Formula, Symmetry, Theory, Result
LiVCo2, "Fm-3m, #225", PBEsol, ρ 6.95 g/cc; E_hull (compound itself excluded from the hull) 139 meV/atom; N(E_F) 0.25 per eV per atom
Cs4Cd2GaVSe8, "C2, #5", r2SCAN, ρ 4.37 g/cc; E_hull (compound itself excluded from the hull) 48 meV/atom; crystal binding energy relative to isolated atoms 3.14 eV per atom
CaNiIn2O5, "Pbam, #55", r²SCAN+U, ρ 6.30 g/cc; E_hull (compound itself excluded from the hull) 33 meV/atom
Lu3Cr2Si3, "Cmcm, #63", r2SCAN, ρ 7.89 g/cc; crystal binding energy relative to isolated atoms 4.87 eV per atom; N(E_F) 0.343 per eV per atom